bare CoSi2(111), ending in a Si-Co-Si trilayer, surface Co atom (bonded to 7 Si, and to Br and Ti of the adsorbate; 0.3 Å below the adsorbate-free surface's top heavy atom) beside reacted TiBr4 (split into Br3Ti (on Co and Si) and Br (on Co and Si)), coverage 0.91 per nm²
functional: PBEsol ΔSCF on r2SCAN+rVV10 geometries
remark: its lab check passed, but had no case like this; other products may be lower
E$_B$(Co 2p3/2) − E$_B$(substrate Co 2p3/2): -0.10 eV

adsorbate-free Co(0001), surface Co atom (bonded to 9 Co, and to Cl and Mo of the adsorbate; 0.1 Å above the adsorbate-free surface's top heavy atom; one of 2 alike) beside the adsorbed product of the step MoCl3* → MoCl2* + Cl* (earlier: MoCl5 dissociates at its bond to Cl, then the fragment gives Cl to the face), coverage 1.19 per nm²
functional: r2SCAN ΔSCF on r2SCAN+rVV10 geometries
remark: its lab check passed, but had no case like this; the product may have lower forms; about the mean of a spin-split line
E$_B$(Co 2p3/2) − E$_B$(substrate Co 2p3/2): -0.09 eV
initial-state contribution to the Co 2p3/2 core-level shift relative to the substrate peak: -0.12 eV
ΔBE_final(Co 2p3/2) vs. substrate peak: 0.03 eV